Computed values

Within GGA-PBEsol, WNb4 in No. 12 (on the lattice of WMo4) is found to have a near-Fermi-level density of states (DOS, window half-width ≈ 0.2 eV) of 0.984 states/eV per atom.

Within CHGNet 0.3.0 (machine-learned potential), LaIrPd in No. 74 (+1.5% biaxial strain in the (001) plane) is found to have an average volume per atom of 20 Å³/atom.